Hf₂Ti₂N in Cmmm was studied in WC (remark: doubtful: it includes the strain energy of another functional's geometry), where its mixing energy relative to Ti₄N and Hf₄N in the Cmmm structure equals -19.67 meV/atom.